DFT results

We ran r2SCAN+rVV10 on Li(NH3)BH4 (Pnma) and found that its mass density is 0.74 g/cm3. In the lab, Li(NH3)BH4 (Pnma) shows a density of 0.673 g/cm³ (powder).
We ran r2SCAN on AuCrTi$_{2}$ (P4/mmm) and found that its ε$_{2}$ at 3 eV excluding the intraband (Drude) term is 21 and its ε$_{2}$ at 5 eV excluding the intraband (Drude) term is 6.6.
When As$_{4}$Ba$_{3}$In$_{2}$ (C2/c) is calculated with r2SCAN + spin-orbit coupling, the electronic band gap at the r2SCAN+SOC level is 1.15 eV.
When Ti6FeZn5 (Immm) is calculated with r2SCAN, the mean atoms-in-molecules (AIM) charge on Ti is 1.15 e, the mean atoms-in-molecules (AIM) charge on Fe is -1.49 e and the mean atoms-in-molecules (AIM) charge on Zn is -1.08 e.